Calculated properties

## Cd3ZnSe4 [P-43m], substitutional Mn impurity at the Zn site, growth conditions most conducive to defect formation
r²SCAN+rVV10 with HSE06 band edges results
formation energy for EF in the middle of the band gap: 0.04 eV

## CaMgSi [Pnma], interstitial Ca, in the growth that favours it most
r²SCAN with HSE06 band edges results
remark: further charges may be stable
formation energy for EF in the middle of the band gap: 3.10 eV

## Ge3SiO8 [P3_221], substitutional Al impurity at the Ge site, Wyckoff site 3a, x = 0.27, y = 0, z = 2/3, growth conditions minimizing the defect's formation energy
r²SCAN with HSE06 band edges results
remark: further charges may be stable
formation energy for EF in the middle of the band gap: 1.15 eV

## K3VO3S [P21/m], Mn on V's site, in the growth that favours it most
r²SCAN with HSE06 band edges results
remark: further charges may be stable
formation energy for EF in the middle of the band gap: 1.14 eV